RPBE//rev-vdW-DF2 predicts that the reaction Ni(Me-amd)* → Ni* + Me-amd* on Si-terminated NiSi2(111) (Me-amd: N,N'-dimethylacetamidinate) (remark: this method puts whole depositions too far uphill) has a reaction energy relative to isolated adsorbed species, without coadsorbate interactions of 0.49 eV. HSE06-D3(BJ)//r2SCAN+rVV10 predicts that the reaction Ga(CH3)2* + H* → GaCH3* + CH4(g) (elimination from an adsorbed fragment; the group's CH3 leaves with the other site's H) at neighbouring atoms of two dimers in one row (Ge-Ga(CH3)2 and Ge-H) on otherwise H-covered Ge(001)-2×1 (2.56 nm² cell) (remark: not checked against measurements) has a net reaction energy to the desorbed, separated products of 0.19 eV, a ΔE(ads. products), pre-desorption reaction energy of 0.19 eV and a desorption energy of the gaseous product of 0.00 eV. RPBE//rev-vdW-DF2 predicts that the reaction Ti(Cp)* → Ti(cyclo[CCHCHCHCH])* + H* on Si-terminated C49-TiSi2(021) (axes a < c < b) (remark: this method puts whole depositions too far uphill) has a reaction energy relative to isolated adsorbed species, without coadsorbate interactions of 0.70 eV. HSE06-D3(BJ)//r2SCAN+rVV10 gives the etch step Cl2(g) → Cl (on 1 O) + Cl (on 3 Y) (Cl2 breaking its Cl-Cl bond) on adsorbate-free bixbyite Y2O3(111) (1.94 nm² surface cell) (remark: not checked against measurements) a reaction energy from separated reactants to product of -2.42 eV. optB88-vdW//rev-vdW-DF2 gives the decomposition of the SiN adsorbate to N and Si adatoms on mixed Al/Sc-terminated Al3Sc(111) (remark: not checked against measurements) a reaction energy relative to isolated adsorbed species, without coadsorbate interactions of -0.24 eV. RPBE//rev-vdW-DF2 predicts that the reaction CH3CH2C(O)CHCHCHCH* → CH3CHC(O)CHCHCHCH* + H* on Ni(111) (remark: not checked against measurements; close to its periodic image, so may depend on the cell's size) has a reaction energy relative to isolated adsorbed species, without coadsorbate interactions of 0.04 eV. RPBE//r2SCAN+rVV10 gives the reaction N-AlMe2* + NH3 + NH3 → N-AlMe(NH2)* + CH4 + NH3 (co-reactant's ligand exchange; following N-H* + AlMe3 → N-AlMe2* + CH4; the grafted Al is bonded to one N and two NH2 of the surface) on β-Si3N4(0001) surface with 6.0 NH2/nm² and 6.0 NH/nm² (1.50 nm² surface cell) (remark: not checked against measurements; other bonds change too) an energy of reaction between isolated reactants and isolated products of -1.07 eV, a product-complex energy relative to the separated reactants (products adsorbed, not yet desorbed) of -0.98 eV and a desorption energy E_des of both volatile products of -0.09 eV. r2SCAN+rVV10//rev-vdW-DF2 gives the reaction cyclo[CCH(O)CHCHCHCH]* → cyclo[CCCH(O)CHCHCH]* + H* on Ru(10-11) (remark: not checked against measurements) a reaction energy relative to isolated adsorbed species, without coadsorbate interactions of -0.09 eV. rev-vdW-DF2//r2SCAN+rVV10 predicts that the reaction Mo(CO)6 → Mo(CO)5* + CO at a full inhibitor layer of butylamine (bound by BuNH2 + OH* → C4H10N* + H2O; 3.6 per nm²) on amorphous Al2O3 with 7.2 OH per nm² (1.11 nm² cell) (remark: not checked against measurements; one patch of a glass that a learned potential made; the slab has a lower form) has a reaction energy before product desorption, relative to the separated reactants of 0.93 eV. r2SCAN+rVV10 predicts that the reaction nPrCOOH → C4H7O2* + H* (by C-H scission; nPrCOOH = butanoic acid) on bare W(110) (1.13 nm² cell) (remark: not checked against measurements) has an energy of the adsorbed products relative to the separated reactants, with surface annealing of -2.42 eV. r2SCAN+rVV10//rev-vdW-DF2 predicts that the reaction Mo((CH3)3CN)(N(CH3)2)* → Mo((CH3)3CN)* + N(CH3)2* on Mo(321) (remark: this method puts whole depositions too far uphill; a ligand is bound by another atom than usual) has a reaction energy relative to isolated adsorbed species, without coadsorbate interactions of -0.35 eV. optB88-vdW//rev-vdW-DF2 gives cleavage of iodine from surface-bound AlCl2I, with AlCl2 and I both staying adsorbed, on θ-CuAl2(001) terminated by aluminum (remark: this method puts whole depositions too far uphill) a reaction energy relative to isolated adsorbed species, without coadsorbate interactions of 0.04 eV. HSE06-D3(BJ)//r2SCAN+rVV10 predicts that the reaction H* + H* → H2(g) (recombinative desorption) at an adatom and the nearest rest atom (Si-H and Ge-H) on Si(111)-2×2 adatom surface, otherwise clean (1.54 nm² surface cell) (remark: not checked against measurements) has a net reaction energy to the desorbed, separated products of 1.37 eV, a ΔE(ads. products), pre-desorption reaction energy of 1.28 eV and a desorption energy of the gaseous product of 0.09 eV. ωB97M-V//r2SCAN+rVV10 predicts that the reaction O-H* + O-SiMe2(NMe2)* → (O)2SiMe2* + HNMe2 (later ligand exchange; following O-H* + SiMe2(NMe2)2 → O-SiMe2(NMe2)* + HNMe2; the grafted Si is bonded to one O of the surface) on OH-covered a-SiO2 with 4.1 OH nm⁻² (1.45 nm² surface cell) (remark: not checked against measurements; one patch of a glass that a learned potential made) has a net reaction energy to the desorbed, separated products of 0.21 eV, a ΔE(ads. products), pre-desorption reaction energy of -0.18 eV and a desorption energy of the gaseous product of 0.38 eV. r2SCAN+rVV10//rev-vdW-DF2 predicts that the dissociation of Zn(acac)* into Zn* and acac* on Ir(111) (acac: acetylacetonate) (remark: this method puts whole depositions too far uphill) has a reaction energy relative to isolated adsorbed species, without coadsorbate interactions of 0.34 eV. optB88-vdW//rev-vdW-DF2 gives the elementary step SiH2* → SiH* + H* on the Si-terminated (011) surface of MnP-type RhSi (axes b < a < c) (remark: not checked against measurements) a reaction energy relative to isolated adsorbed species, without coadsorbate interactions of 0.04 eV.